[HSE06] wurtzite GaN, vacancy–vacancy defect pair (V(N)–V(Ga)), charge +2, spin 1, about Cs symmetry, nucleus: N with 4 Ga at 1.94 to 1.95 Å, 3.0 Å from the atom with the most spin, mean of 2 alike: ¹⁴N isotropic hyperfine coupling constant = 1.96 MHz, axial part b of the ¹⁴N hyperfine interaction (A∥ = a_iso + 2b) = 1.04 MHz, e²Qq/h (¹⁴N) = -0.08 MHz, Voronoi spin population of the atom = 0.036 electrons, PAW-sphere s spin population of the atom = 0.002 electrons, site-projected net spin of p character (PAW sphere) = 0.026 electrons
[HSE06] beta-Si3N4 in P63/m, Pt on Si's site, charge -1, spin 1/2, about C1 symmetry, nucleus: N with 3 Si at 1.74 to 1.78 Å, 3.04 Å from the atom with the most spin: ¹⁴N isotropic hyperfine coupling constant = 6.81 MHz, axial part b of the ¹⁴N hyperfine interaction (A∥ = a_iso + 2b) = 1.76 MHz, e²Qq/h (¹⁴N) = -2.05 MHz, electric field gradient asymmetry parameter = 0.21, Voronoi spin population of the atom = 0.037 electrons, PAW-sphere s spin population of the atom = 0.003 electrons
[r2SCAN on HSE06 geometries] wurtzite AlN in P63mc, vacancy of Al next to a vacancy of N, charge -1, spin 1/2, about Cs symmetry, nucleus: N with 4 Al at 1.85 to 1.91 Å, 1.85 Å from the atom with the most spin, mean of 2 alike, the higher in isotropic coupling's size of 2 such (remark: in a test radical the isotropic part was over 25% off the all-electron value): ¹⁴N isotropic hyperfine coupling constant = 8.39 MHz, axial part b of the ¹⁴N hyperfine interaction (A∥ = a_iso + 2b) = 1.89 MHz
[HSE06] sinoite (N2OSi2), silicon vacancy, charge -3, spin 1/2, about C1 symmetry, nucleus: N with 2 Si at 1.63 Å, 3.0 Å from the atom with the most spin: ¹⁴N isotropic hyperfine coupling constant = 10.9 MHz, axial part b of the ¹⁴N hyperfine interaction (A∥ = a_iso + 2b) = 1.69 MHz, e²Qq/h (¹⁴N) = -1.03 MHz, electric field gradient asymmetry parameter = 0.84, Voronoi spin population of the atom = 0.033 electrons, PAW-sphere s spin population of the atom = 0.004 electrons